2H-WS2 (P63/mmc) with a substitutional Se_S density of 7.7×10²⁰ cm⁻³ (2.08% of the S sublattice), bulk layered crystal, periodic array of neutral dopants, at the undoped r2SCAN+rVV10 lattice, no spin-orbit coupling by LAK on r2SCAN+rVV10 geometries (remark: not checked against measurements) => ΔE_VBM (doped minus undoped, host cores aligned) -0.002 eV, spectral weight retained by the valence band edge 100 %, proportion of the VBM wavefunction residing on Se 0.5 %, host-core-aligned shift of the conduction band minimum (CBM) with doping -0.009 eV, unfolded weight at the conduction band edge E_c 100 %, Se contribution to the conduction band minimum 1.1 %
heavily doped GaSb (F-43m) with 3.12% substitution of Sb by Ge ([Ge] = 5.5×10²⁰ cm⁻³), periodic array of neutral dopants, at the undoped r2SCAN+rVV10 lattice, no spin-orbit coupling by TASK on r2SCAN geometries (remark: not checked against measurements) => ΔE_VBM (doped minus undoped, host cores aligned) 0.062 eV, spectral weight retained by the valence band edge 99 %, proportion of the VBM wavefunction residing on Ge 2.2 %, host-core-aligned shift of the conduction band minimum (CBM) with doping 0.033 eV, unfolded weight at the conduction band edge E_c 99 %, Ge contribution to the conduction band minimum 1.8 %
anatase TiO2 (I41/amd) doped with Hf on 6.25% of the Ti sites (1.8×10²¹ cm⁻³), periodic array of neutral dopants, at the undoped r2SCAN lattice, no spin-orbit coupling by TASK on r2SCAN geometries (remark: not checked against measurements) => ΔE_VBM (doped minus undoped, host cores aligned) -0.016 eV, spectral weight retained by the valence band edge 99 %, proportion of the VBM wavefunction residing on Hf 0.4 %, host-core-aligned shift of the conduction band minimum (CBM) with doping 0.043 eV, unfolded weight at the conduction band edge E_c 92 %, Hf contribution to the conduction band minimum 0.5 %
Pb-substituted GaN (P63mc, Ga-site dopant fraction 2.78%, dopant concentration 1.2×10²¹ cm⁻³), periodic array of neutral dopants, at the undoped r2SCAN lattice, no spin-orbit coupling by LAK on r2SCAN geometries (remark: not checked against measurements) => ΔE_VBM (doped minus undoped, host cores aligned) 0.012 eV, spectral weight retained by the valence band edge 92 %, proportion of the VBM wavefunction residing on Pb 1.1 %, E_v(minority spin) − E_v(majority spin) 0.055 eV